W4MoTa3 [#123] was studied in WC, where its DOS within ~0.2 eV of EF equals 0.497 states/eV per atom. Bi3Sb2Se [P-3m1] (on the lattice of Bi3Sb2Te) was studied in HSE06, where its DOS within ~0.2 eV of EF equals 0.581 states/eV per atom. AuGeAs2 [#12] was studied in r²SCAN, where its DOS within ~0.2 eV of EF equals 0.317 states/eV per atom and its average electron speed at the Fermi level equals 9.251 10⁵ m/s. Within r²SCAN, Al2CuRhTi2 [#187] is found to have a DOS within ~0.2 eV of EF of 0.797 states/eV per atom, an orientationally averaged unscreened plasma frequency of 3.973 eV, a bare in-plane plasma frequency ωp,ab of 2.822 eV, a c-axis Drude plasma frequency of 5.605 eV, a directionally averaged resistivity–mean free path product of 10.58 10⁻¹⁶ Ω m² and an in-plane ρ0 × λ (⊥ c) of 20.88 10⁻¹⁶ Ω m². Cd3Zr [P4/mmm] was studied in rSCAN, where its DOS within ~0.2 eV of EF equals 0.443 states/eV per atom and its average electron speed at the Fermi level equals 6.783 10⁵ m/s. Within LDA, TaAu [P4/nmm] is found to have a DOS within ~0.2 eV of EF of 0.976 states/eV per atom and an average electron speed at the Fermi level of 2.989 10⁵ m/s. SnCu2Ni2 [#107] was studied in r²SCAN, where its DOS within ~0.2 eV of EF equals 0.562 states/eV per atom. AgLaSi [#109] was studied in rMS-RPBEl, where its DOS within ~0.2 eV of EF equals 0.748 states/eV per atom. GaZr4N2S [#187] was studied in AM05, where its DOS within ~0.2 eV of EF equals 0.384 states/eV per atom. Within PBEsol, Cu3SrO4 [#65] is found to have a DOS within ~0.2 eV of EF of 0.318 states/eV per atom, a DOS spin polarization near EF of 0.77 % and a largest on-site spin moment of 0.171 μB. LaYAgZn [F-43m] was studied in AM05, where its DOS within ~0.2 eV of EF equals 1.083 states/eV per atom and its average electron speed at the Fermi level equals 3.001 10⁵ m/s. SnHfSe2Te2 [#156] was studied in r2SCAN+rVV10, where its DOS within ~0.2 eV of EF equals 0.145 states/eV per atom. tin disulfide [#139] was studied in r2SCAN+rVV10, where its DOS within ~0.2 eV of EF equals 0.503 states/eV per atom. Within PBEsol, GaZr2P [#166] is found to have a DOS within ~0.2 eV of EF of 0.348 states/eV per atom, an average electron speed at the Fermi level of 3.426 10⁵ m/s, a shear modulus (VRH average) of 41.40 GPa, a Young's modulus E in the Hill approximation of 111.8 GPa, an elastic modulus C11 of 189.7 GPa and an elastic modulus C12 of 83.08 GPa. Zr2TiCu [P4/mmm] was studied in AM05, where its DOS within ~0.2 eV of EF equals 0.832 states/eV per atom and its average electron speed at the Fermi level equals 2.901 10⁵ m/s. Within SCAN, YLaSbC2 [#107] (remark: doubtful) is found to have a DOS within ~0.2 eV of EF of 0.348 states/eV per atom. Within r2SCAN+rVV10, HfZr2Se3Te3 [P3m1] (at 1.5 GPa) is found to have a DOS within ~0.2 eV of EF of 0.196 states/eV per atom. Within LDA, MoSiB4 [#71] is found to have a DOS within ~0.2 eV of EF of 0.253 states/eV per atom. Within r²SCAN, Nb2Ti2CN3 [P2/m] is found to have a DOS within ~0.2 eV of EF of 0.454 states/eV per atom. PdIr2Ge3 [#123] was studied in PBEsol, where its DOS within ~0.2 eV of EF equals 0.741 states/eV per atom, its shear modulus (VRH average) equals 25.70 GPa, its Young's modulus E in the Hill approximation equals 73.74 GPa, its elastic modulus C11 equals 215.4 GPa, its elastic modulus C12 equals 172.2 GPa and its elastic modulus C13 equals 177.6 GPa. Within HSE06, Mo4Si2CN [#164] (lattice fixed to that of Ti4Si2CN) is found to have a DOS within ~0.2 eV of EF of 0.719 states/eV per atom. BaCuZnGa2 [I-4m2] was studied in r²SCAN, where its DOS within ~0.2 eV of EF equals 0.592 states/eV per atom, its orientationally averaged unscreened plasma frequency equals 4.747 eV, its bare in-plane plasma frequency ωp,ab equals 4.684 eV, its c-axis Drude plasma frequency equals 4.869 eV, its directionally averaged resistivity–mean free path product equals 14.17 10⁻¹⁶ Ω m² and its in-plane ρ0 × λ (⊥ c) equals 13.22 10⁻¹⁶ Ω m². Within optB88-vdW, AlGaMn4 [#65] is found to have a DOS within ~0.2 eV of EF of 1.015 states/eV per atom. AlCuCoHf [#25] was studied in SOGGA, where its DOS within ~0.2 eV of EF equals 0.680 states/eV per atom and its average electron speed at the Fermi level equals 3.598 10⁵ m/s. Li7P [#225] was studied in HSE12, where its DOS within ~0.2 eV of EF equals 0.307 states/eV per atom. Within TM, ZrNb3CN3 [Amm2] is found to have a DOS within ~0.2 eV of EF of 0.331 states/eV per atom. Within PBEsol, NiMo [#51] is found to have a DOS within ~0.2 eV of EF of 0.893 states/eV per atom. Within HSE06, AgPdZr [#129] is found to have a DOS within ~0.2 eV of EF of 0.382 states/eV per atom. Within r2SCAN+SOC, ZnCuAgGeTe4 [#82] is found to have a DOS within ~0.2 eV of EF of 0.065 states/eV per atom. ZnPdCa [#74] was studied in rev-vdW-DF2, where its DOS within ~0.2 eV of EF equals 0.540 states/eV per atom. Mo2NbSe2Te4 [#156] (-4.5% biaxial strain in (0001), no Poisson relaxation) was studied in rVV10, where its DOS within ~0.2 eV of EF equals 0.466 states/eV per atom, its strain energy Es equals 52.36 meV per atom and its average in-plane stress (σxx + σyy)/2 (tensile > 0) equals -8.019 GPa. Within r2SCAN+rVV10, W2HfS2Se4 [#156] is found to have a DOS within ~0.2 eV of EF of 0.288 states/eV per atom.